| crystal | symmetry | theory | remark | electron-phonon resistivity at 373 K along [100] [micro-ohm cm] | ρ_ph along the c axis at 373 K [micro-ohm cm] | directionally averaged electron-phonon resistivity at 373 K [micro-ohm cm] |
|---|---|---|---|---|---|---|
| α-WB | I41/amd | RPBE + Boltzmann transport | the same calculation in r2SCAN missed its lab check | 20.3 | 28.1 | 22.4 |